Within v2-sregTM, PdTeSe (space group P21/c, monoclinic) (+0.8% axial strain in the [010] direction) is found to have a mean density of states in a window of roughly ±0.4 eV centred on E_F of 0.542 states/eV per atom.
TiMoPtCu (space group Pmmm, orthorhombic) was studied in r2SCAN+rVV10, where its formation energy from the elements equals -0.32 eV atom⁻¹.
AlB2N2P (space group I-4m2, tetragonal) was studied in LDA, where its lowest zone-center optical phonon frequency (negative if imaginary) equals 283.9 cm-1.
SrCaRu2Ge2 (space group P4mm, tetragonal) was studied in PBEsol, where its C33 equals 55.98 GPa, its C44 equals 26.92 GPa, its direction-averaged Drude plasma frequency equals 1.714 eV, its intraband plasma frequency ω_p (E ∥ ab) equals 2.009 eV, its Drude plasma energy ħω_p along the c axis equals 0.859 eV and its bulk resistivity × MFP, directional mean equals 48.49 10⁻¹⁶ Ω m².
Within LDA, YNiSi2 (space group Amm2, orthorhombic) (remark: doubtful: it includes the strain energy of another functional's geometry) is found to have a formation energy from the elements of -0.46 eV atom⁻¹.
Within r²SCAN, Cr3Si-type Nb3Sb (under biaxial strain of -1.2% in the (110) plane) is found to have a density of 9.155 g/cm3, an average nearest-neighbor distance of 2.700 Å, a shortest Nb–neighbor distance in the first coordination shell of 2.609 Å, a first-shell Nb bond distance (max.) of 3.261 Å and a strain perpendicular to the (110) plane of 1.070 %. In experiments on unstrained Nb3Sb (β-W, Pm-3n), the density is 8.83 g/cm³.
Mg2CdZnO4 (space group P-4m2, tetragonal) was studied in vdW-DF3-opt2 (remark: doubtful), where its harmonic average of the effective mass of holes over crystal directions equals 0.711 mₑ.
Within PBEsol, HfRhPdZn (space group I-4m2, tetragonal) (remark: without LO-TO splitting) is found to have an ω_max(Γ) of 187 cm-1.
PbSnSe2 (space group P4/mmm, tetragonal) (under biaxial strain of -1.6% in the (001) plane) was studied in r2SCAN+SOC, where its ΔE vs. the undeformed cell equals 6.958 meV per atom and its direction-averaged in-plane stress σ_ip (positive for tension) equals -2.544 GPa.
Within r²SCAN, BaScAuTe3 (space group Cmcm, orthorhombic) is found to have a formation energy from the elements of -1.32 eV atom⁻¹.
SrTa2O6 (space group C2/m, monoclinic) (strained +1.2% in shear between [100] and [010]) was studied in PBEsol, where its ΔE vs. the undeformed cell equals 0.301 meV per atom and its shear stress τ equals 0.552 GPa.
Within r²SCAN, ScGaN2 (space group C2/m, monoclinic) is found to have a density of 5.627 g/cm3, an average nearest-neighbor distance of 2.139 Å, an a-axis lattice constant of 10.26 Å, a lattice constant b of 3.100 Å, a c lattice constant of 5.362 Å and a lattice parameter β (conventional cell) of 99.07 degrees.
FePtSi2 (space group P4/mmm, tetragonal) was studied in r²SCAN, where its formation energy from the elements equals -0.15 eV atom⁻¹.
Within PET-MAD-S 1.6 (machine-learned potential), GaIn2P3 (space group Imm2, orthorhombic) is found to have a formation energy from the elements of -0.41 eV atom⁻¹.
InScAl3N5 (space group R3m) was studied in PET-MAD-S 1.6 (machine-learned potential), where its V/N equals 12.2 Å³/atom.
Within GLLB-SC, AlSb (uniaxial strain ∥ [111]: -3%, transverse dimensions constant) is found to have a theoretical direct band gap of 2.476 eV. Measurements on unstrained AlSb (zincblende, F-43m) find a smallest direct gap of 2.22 eV (298 K, electroreflectance).